- sinoite (disilicon dinitride oxide), Fe dopant on a Si site (FeSi), charge -1, spin 5/2, about C1 symmetry, nucleus: Si with 1 O at 1.63 Å and 3 N at 1.67 to 1.74 Å, 2.99 Å from the atom with the most spin: HSE06 (remark: the isotropic part lacks core polarization) isotropic hyperfine constant a(²⁹Si) -2.60 MHz, anisotropic ²⁹Si hyperfine constant b (A∥ = a + 2b) -0.53 MHz
- amorphous Al2O3 with 7.2 OH per nm², Cl atom (in Cl3Hf; bonded to Hf, and to Al of the surface) of the adsorbed product of the step O-H* + HfCl4 → O-HfCl3* + HCl, coverage 0.90 per nm²: HSE06 ΔSCF on r²SCAN+rVV10 geometries (remark: not checked against measurements; one small patch, and a learned potential made the glass; the surface is metastable, as it has a lower form; the product may have lower forms) Cl 2p3/2 core-electron binding energy shift (ΔCEBE) relative to Cl bound to Hf in an isolated HfCl$_4$ molecule -2.53 eV
- Lu-doped rocksalt Al$_{0.67}$Sc$_{0.33}$N with 4.17% of the cation sites substituted, zero stress, one Al$_{30}$Sc$_{16}$Lu$_2$N$_{48}$ special quasirandom structure (SQS): r²SCAN+rVV10 (remark: not checked against measurements) a-axis length 4.248 Å
- non-crystalline In–Ga–Zn oxide with [In]:[Ga]:[Zn] = 1:1:2, O atom (bonded to 2 Ga and 1 Zn; 3.17 Å from the defect) at an O vacancy holding one H (charge -1; as H on metal; the missing O was bonded to 1 In and 2 Zn; nearest metals Zn at 1.9 Å, Zn at 2.3 Å, Zn at 2.9 Å, In at 2.9 Å and Zn at 3.3 Å): r2SCAN (remark: such values missed their lab check; a learned potential made the glass; it may ionize in a larger cell; metals trap two of the electrons, and in HSE06 such forms are almost never as stable as charge +1; includes a lasting rearrangement of the glass) C_Q (e²qQ/h) of ¹⁷O 4.32 MHz, asymmetry parameter η of the electric field gradient tensor 0.50
- reaction star-C4* → CCC* + C* on Al-terminated γ-TiAl(110), star-C4: three bare carbon atoms around a fourth: rev-vdW-DF2 (remark: this method missed its lab check) E$_a$ from the adsorbed reactant 1.11 eV
- transition state for the gas-phase protolysis reaction TiBr$_4$ + H$_2$O$_2$ → Ti(OOH)Br$_3$ + HBr, reaction path with 2S+1 = 1: ωB97X-D3(BJ) r(Ti–Br) for the bond being broken 3.11 Å, Mayer bond index of the breaking Ti···Br bond 0.30, r(H–O) for the bond being broken 1.25 Å, Mayer bond index of the breaking H···O bond 0.39, r(Ti–O) for the bond being formed 2.00 Å, BO_Mayer(Ti–O) of the forming bond 1.05
- rutile TiO$_2$ with 1 Ti replaced by Sc and 1 O by F in a supercell of 8 formula units, lowest-energy configuration found, zero stress, space group Imm2, ideal rutile axes a ≤ b: LDA (remark: not checked against measurements; undoped rutile TiO2 comes out much too soft; includes local shifts around the defects) avg. Ti polar shift ∥ a 0.032 Å, average Ti polar off-centering along b 0.032 Å, average Ti polar off-centering along c 0.000 Å, polarization estimated from nominal ionic charges 6.9 μC/cm2
- gallium zinc oxide (amorphous, 1 Ga per 5 Zn), O atom (bonded to 4 Zn; 2.94 Å from the defect) at an O vacancy holding one H (charge +1; as H on metal; the missing O was bonded to 4 Zn; nearest metals Zn at 1.7 Å, Zn at 2.1 Å, Zn at 2.8 Å, Zn at 3.2 Å and Zn at 3.6 Å): HSE06 on r²SCAN geometries (remark: such values missed their lab check; a learned potential made the glass; includes a lasting rearrangement of the glass) C_Q (e²qQ/h) of ¹⁷O -2.14 MHz
- indium zinc oxide (amorphous, 1 In per 1 Zn), O atom (bonded to 2 In and 2 Zn; 2.78 Å from the defect) at interstitial H (charge +1; as a hydroxyl; nearest metals Zn at 2.3 Å, Zn at 2.5 Å, In at 2.7 Å, Zn at 2.7 Å and In at 2.9 Å): HSE06 on r²SCAN geometries (remark: such values missed their lab check; a learned potential made the glass; includes a lasting rearrangement of the glass) C_Q (e²qQ/h) of ¹⁷O -1.72 MHz
- the gas-phase abstraction BCl3 + SiH3 → BCl2 + SiH3Cl: ωB97X-D3(BJ) Δ$_r$S(298 K, 1 bar) 14.5 J/(mol K), ΔZPE of reaction 4.9 kJ mol⁻¹
- electron-induced cleavage of a free ZrCl(OH) molecule into neutral ZrCl, the OH⁺ fragment ion and 2 outgoing electrons: B2GP-PLYP-D3(BJ)//ωB97X-D3(BJ) (remark: not checked against measurements; a ground state's spin is unsure) thermochemical threshold E$_{th}$(0 K) 18.71 eV
- dissociative attachment process e + IF$_2$ → F⁻ + IF in the gas phase: PBE0-D3(BJ)//ωB97X-D3(BJ) (remark: not checked against measurements) thermochemical threshold E$_{th}$(0 K) -1.08 eV